Calculated properties

PdAuIn2 [P-3m1] by DFT (r2SCAN) -> absorption cross section per particle volume (C_abs/V) for a small sphere immersed in water, 400 to 700 nm 20 μm²/μm³, absorption cross section per particle volume (C_abs/V) for a small sphere immersed in water, 700 to 1350 nm 3.4 μm²/μm³
Al7Zn5La [Imm2, No. 44] by DFT (r2SCAN) -> absorption cross section per particle volume (C_abs/V) for a small sphere immersed in water, 400 to 700 nm 7.6 μm²/μm³, absorption cross section per particle volume (C_abs/V) for a small sphere immersed in water, 700 to 1350 nm 1.6 μm²/μm³
YSc3Ga4 [P4/mmm] by DFT (r2SCAN) -> absorption cross section per particle volume (C_abs/V) for a small sphere immersed in water, 400 to 700 nm 12 μm²/μm³, absorption cross section per particle volume (C_abs/V) for a small sphere immersed in water, 700 to 1350 nm 3.5 μm²/μm³
Ga4Ni4Ca3 [I-43m, No. 217] by DFT (r2SCAN) -> absorption cross section per particle volume (C_abs/V) for a small sphere immersed in water, 400 to 700 nm 23 μm²/μm³, absorption cross section per particle volume (C_abs/V) for a small sphere immersed in water, 700 to 1350 nm 6.6 μm²/μm³
Hg2RhMg2 [I4/mmm, No. 139] by DFT (r2SCAN) -> absorption cross section per particle volume (C_abs/V) for a small sphere immersed in water, 400 to 700 nm 16 μm²/μm³, absorption cross section per particle volume (C_abs/V) for a small sphere immersed in water, 700 to 1350 nm 3.5 μm²/μm³
Zn5Ba [Cmcm, No. 63] by DFT (r2SCAN) -> absorption cross section per particle volume (C_abs/V) for a small sphere immersed in water, 400 to 700 nm 13 μm²/μm³, absorption cross section per particle volume (C_abs/V) for a small sphere immersed in water, 700 to 1350 nm 4.8 μm²/μm³
Pd15Sn4Bi [P4/mmm] by DFT (r2SCAN) -> absorption cross section per particle volume (C_abs/V) for a small sphere immersed in water, 400 to 700 nm 13 μm²/μm³, absorption cross section per particle volume (C_abs/V) for a small sphere immersed in water, 700 to 1350 nm 2.6 μm²/μm³
Chevrel-phase Mo6NaSe8 by DFT (r2SCAN) -> absorption cross section per particle volume (C_abs/V) for a small sphere immersed in water, 400 to 700 nm 7.0 μm²/μm³, absorption cross section per particle volume (C_abs/V) for a small sphere immersed in water, 700 to 1350 nm 3.4 μm²/μm³
GaSn [Pm-3m] by DFT (r2SCAN) -> absorption cross section per particle volume (C_abs/V) for a small sphere immersed in water, 400 to 700 nm 2.7 μm²/μm³, absorption cross section per particle volume (C_abs/V) for a small sphere immersed in water, 700 to 1350 nm 0.92 μm²/μm³
Mg2Pd5Au [I4/mmm] by DFT (r2SCAN) -> absorption cross section per particle volume (C_abs/V) for a small sphere immersed in water, 400 to 700 nm 19 μm²/μm³, absorption cross section per particle volume (C_abs/V) for a small sphere immersed in water, 700 to 1350 nm 6.2 μm²/μm³
TaGdSi [P4/nmm, No. 129] by DFT (r2SCAN) -> absorption cross section per particle volume (C_abs/V) for a small sphere immersed in water, 400 to 700 nm 12 μm²/μm³, absorption cross section per particle volume (C_abs/V) for a small sphere immersed in water, 700 to 1350 nm 5.4 μm²/μm³
CoMoTa2 [P4/mmm, No. 123] by DFT (r2SCAN) -> absorption cross section per particle volume (C_abs/V) for a small sphere immersed in water, 400 to 700 nm 9.3 μm²/μm³, absorption cross section per particle volume (C_abs/V) for a small sphere immersed in water, 700 to 1350 nm 4.3 μm²/μm³
Al7Ag [P-1, No. 2] by DFT (r2SCAN) -> absorption cross section per particle volume (C_abs/V) for a small sphere immersed in water, 400 to 700 nm 4.4 μm²/μm³, absorption cross section per particle volume (C_abs/V) for a small sphere immersed in water, 700 to 1350 nm 1.2 μm²/μm³
GaIn3Pt2Sc2 [Cm, No. 8] by DFT (r2SCAN) -> absorption cross section per particle volume (C_abs/V) for a small sphere immersed in water, 400 to 700 nm 15 μm²/μm³, absorption cross section per particle volume (C_abs/V) for a small sphere immersed in water, 700 to 1350 nm 5.1 μm²/μm³
Cu2PdLa2 [C2/m, No. 12] by DFT (r2SCAN) -> absorption cross section per particle volume (C_abs/V) for a small sphere immersed in water, 400 to 700 nm 22 μm²/μm³, absorption cross section per particle volume (C_abs/V) for a small sphere immersed in water, 700 to 1350 nm 5.2 μm²/μm³
Au3PdY2Ge4 [P-4m2, No. 115] by DFT (r2SCAN) -> absorption cross section per particle volume (C_abs/V) for a small sphere immersed in water, 400 to 700 nm 18 μm²/μm³, absorption cross section per particle volume (C_abs/V) for a small sphere immersed in water, 700 to 1350 nm 5.1 μm²/μm³
ZnZr4Si [P4/mcc, No. 124] by DFT (r2SCAN) -> absorption cross section per particle volume (C_abs/V) for a small sphere immersed in water, 400 to 700 nm 17 μm²/μm³, absorption cross section per particle volume (C_abs/V) for a small sphere immersed in water, 700 to 1350 nm 5.0 μm²/μm³
Zn3RhNi2 [Cmmm, No. 65] by DFT (r2SCAN) -> absorption cross section per particle volume (C_abs/V) for a small sphere immersed in water, 400 to 700 nm 22 μm²/μm³, absorption cross section per particle volume (C_abs/V) for a small sphere immersed in water, 700 to 1350 nm 5.2 μm²/μm³
TiTaGaN [P-6m2] by DFT (r2SCAN) -> absorption cross section per particle volume (C_abs/V) for a small sphere immersed in water, 400 to 700 nm 12 μm²/μm³, absorption cross section per particle volume (C_abs/V) for a small sphere immersed in water, 700 to 1350 nm 5.4 μm²/μm³
Mg23La6Se [Fm-3m, No. 225] by DFT (r2SCAN) -> absorption cross section per particle volume (C_abs/V) for a small sphere immersed in water, 400 to 700 nm 19 μm²/μm³, absorption cross section per particle volume (C_abs/V) for a small sphere immersed in water, 700 to 1350 nm 3.7 μm²/μm³
TaV3C2 [Imma] by DFT (r2SCAN) -> absorption cross section per particle volume (C_abs/V) for a small sphere immersed in water, 400 to 700 nm 13 μm²/μm³, absorption cross section per particle volume (C_abs/V) for a small sphere immersed in water, 700 to 1350 nm 5.2 μm²/μm³
Sc3As2 [Pnma] by DFT (r2SCAN) -> absorption cross section per particle volume (C_abs/V) for a small sphere immersed in water, 400 to 700 nm 12 μm²/μm³, absorption cross section per particle volume (C_abs/V) for a small sphere immersed in water, 700 to 1350 nm 7.8 μm²/μm³
VCaB4 [P6/mmm, No. 191] by DFT (r2SCAN) -> absorption cross section per particle volume (C_abs/V) for a small sphere immersed in water, 400 to 700 nm 16 μm²/μm³, absorption cross section per particle volume (C_abs/V) for a small sphere immersed in water, 700 to 1350 nm 5.2 μm²/μm³
PdSc6P2Se3 [C2/m, No. 12] by DFT (r2SCAN) -> absorption cross section per particle volume (C_abs/V) for a small sphere immersed in water, 400 to 700 nm 15 μm²/μm³, absorption cross section per particle volume (C_abs/V) for a small sphere immersed in water, 700 to 1350 nm 13 μm²/μm³